| Crystal | Space group | Method | Result | expt. |
|---|---|---|---|---|
| orthorhombic PtSi | - | DFT-r2SCAN | mass density 12.29 g cm⁻³; energy above the convex hull of competing phases -32 meV per atom; energy of cohesion 5.86 eV atom⁻¹; DOS at the Fermi level 0.22 per eV per atom | density = 12.394 g/cm³ (MnP type, X-ray density) |
| Sc7Sn3N2 | I4/mmm | DFT-r2SCAN | mass density 5.02 g cm⁻³; energy above the convex hull of competing phases 15 meV per atom; energy of cohesion 5.18 eV atom⁻¹; DOS at the Fermi level 0.52 per eV per atom | - |
| Hg2CdSe2S | Imm2, #44 | r2SCAN+rVV10 | mass density 7.05 g cm⁻³; energy above the convex hull of competing phases 38 meV per atom; energy of cohesion 2.28 eV atom⁻¹ | - |
| Y4N3 | R-3m | r2SCAN+rVV10 | mass density 5.48 g cm⁻³; energy above the convex hull of competing phases 20 meV per atom; energy of cohesion 6.26 eV atom⁻¹; DOS at the Fermi level 0.22 per eV per atom | - |